- Mg in place of Ga near the interface of amorphous SiO2 atop amorphous InGaZnO4 in model 2, 3.9 angstroms inside the InGaZnO4 (amorphous) from interface 1: HISS (remark: one site in one model; the same calculation in HSE06 missed its lab check) thermodynamic transition level ε(+1/-1) relative to the valence band maximum of amorphous InGaZnO4 1.84 eV